DFT results

With HSE06, we obtain for tetragonal Hf4CoZn (P4/mmm) a magnetization M of 0.17 μB per atom.